Computed values

FeCoNi (space group I4mm) by SevenNet-0 (machine-learned potential) (remark: doubtful: it relaxed to a cell whose proportions differ from the given one's by over 8%) -> single-crystal elastic constant C44 65.47 GPa, Poisson's ratio (Hill) 0.200, longitudinal wave velocity of the polycrystalline aggregate 3.608 km/s, transverse acoustic velocity v<sub>T</sub> in polycrystalline form 2.209 km/s, Debye characteristic temperature from elastic data 327.5 K; vs experiment: FeCoNi (Fm-3m): Poisson's ratio = 0.35 (polycrystal)
CuZnO<sub>2</sub> (space group P3m1) by MACE-MPA-0 (machine-learned potential) -> single-crystal elastic constant C44 20.51 GPa